First-principles data

Task: estimate the GGA-PBEsol result for MgZn2Te3 (P3m1, trigonal) (remark: without LO-TO splitting).
Answer: ω_max(Γ) 277 cm^-1